crystal, case, method, remark, "Ru 3d5/2 binding energy (referenced to the Fermi level, calibrated to one measured line) [eV]", Ru 3d5/2 BE shift from the substrate signal [eV]
Ru(0001)-(2×2) with 0.25 ML of O in hcp sites, "surface Ru atom (bonded to H, O and 9 Ru; 1.1 Å below the adsorbate-free surface's top heavy atom; one of 2 alike) beside reacted BH3 (split into BH2 (on O and Ru) and H (on Ru)), 0.99 nm⁻² coverage", RPBE ΔSCF on r2SCAN+rVV10 geometries, "its lab check passed, but had no case like this; other products may be lower", 279.97, -0.02